DFT results

compound  symmetry  case  lab value  functional  result
pyrite-type PtP2  Pa-3  -  -  r2SCAN meta-GGA  E_form -0.80 eV/atom
ScB₃As₄  #115  -  -  PET-MAD-S 1.6 (machine-learned potential)  lowest optical-branch frequency at the BZ center (negative for an imaginary mode) 43.33 cm^-1
chalcopyrite copper indium diselenide  -  pressure: 1 GPa  CuInSe2 (chalcopyrite, I-42d) at ambient pressure: band gap = 1.02 eV (approximate)  HSE06 hybrid DFT  theoretical minimum direct band gap 0.798 eV
scheelite-type bismuth arsenate  -  -  -  r²SCANh  theoretical minimum direct band gap 4.542 eV